First-principles data

## bilayer of α-In2Se3-type In2S3 (fourfold side down) on α-In2Se3-type In2S3 (fourfold side up) in AcBbA AbBcA stacking, compressive normal stress of 8 GPa across the layers, letters run bottom to top, capital letters denote anions
optB86b-vdW results
remark: not checked against measurements; a layer's own planes slip at some shifts, so it may keep its form only by symmetry
energy (enthalpy) relative to AcBbA BcCaB stacking: 575.68 meV per unit cell
distance from the top atomic plane of the lower layer to the bottom atomic plane of the upper layer: 3.070 Å